First-principles data

Task: estimate the r2SCAN with HSE06 band edges result for an Er substitutional on Y in YZn₃N₃ (space group P6₃/mmc, no. 194) (in equilibrium with the phases into which the crystal would decompose).
Answer: defect formation energy at mid-gap 0.04 eV

Task: estimate the r2SCAN with HSE06 band edges result for a Mg substitutional on Al in Ba₃Al₄O₉ (space group P-1, no. 2) (site 2i at 0.41 0.18 0.81, in the growth that favours it most) (remark: further charges may be stable).
Answer: defect formation energy at mid-gap 0.21 eV

Task: estimate the r2SCAN with HSE06 band edges result for a F substitutional on O in CaAs₂O₆ (space group P-31m, no. 162) (in the growth that favours it most) (remark: further charges may be stable).
Answer: defect formation energy at mid-gap 0.58 eV

Q: What does r2SCAN+rVV10 with HSE06 band edges give for Te on Cd's site in MgCd4Te5 (space group I-4m2) (site 4e at 0 0 0.4, in the growth that favours it most) (remark: further charges may be stable)?
A: The defect formation energy at mid-gap is 1.62 eV.

Q: What does r2SCAN with HSE06 band edges give for interstitial Ga in chalcopyrite In₀.₅Ga₀.₅P (in the growth that favours it most) (remark: further charges may be stable)?
A: The defect formation energy at mid-gap is 3.07 eV.

Q: What does r2SCAN+rVV10 with HSE06 band edges give for a Li substitutional on Sr in γ-Sr₂GeSe₄ (site 4b at 0.25 0.19 0.45, in the growth that favours it most) (remark: further charges may be stable)?
A: The defect formation energy at mid-gap is 0.24 eV.

Q: What does r2SCAN+rVV10 with HSE06 band edges give for an As-on-Cd antisite in chalcopyrite cadmium germanium arsenide (in the growth that favours it most)?
A: The defect formation energy at mid-gap is 1.43 eV.

Q: What does r2SCAN with HSE06 band edges give for a F substitutional on O in BaGe₄O₉ (barium tetragermanate) (space group P321, no. 150) (site 6g at 0.11 0.79 0.69, in the growth that favours it most) (remark: The perfect crystal gains by a distortion that a defect or a carrier set off in another calculation, so it is probably unstable at 0 K, and these numbers are for the undistorted form)?
A: The defect formation energy at mid-gap is 0.39 eV.

Q: What does r2SCAN+rVV10 with HSE06 band edges give for a Te vacancy in Ag₂HgSnTe₂S₂ (space group C2, no. 5) (in the growth that favours it most) (remark: further charges may be stable)?
A: The defect formation energy at mid-gap is 1.11 eV.

Q: What does r2SCAN with HSE06 band edges give for a Cl substitutional on S in perovskite calcium hafnium sulfide (site 4c at 0.47 0.25 0.62, in the growth that favours it most)?
A: The defect formation energy at mid-gap is -0.28 eV.

Q: What does r2SCAN with HSE06 band edges give for a H interstitial defect in Gd2S3-type yttrium oxide (in the growth that favours it most)?
A: The defect formation energy at mid-gap is 0.41 eV.

Task: estimate the r2SCAN+rVV10 with HSE06 band edges result for Ge vacancy in Ba2GeSb4S10 (space group P42/mbc) (in the growth that favours it most).
Answer: defect formation energy at mid-gap 0.97 eV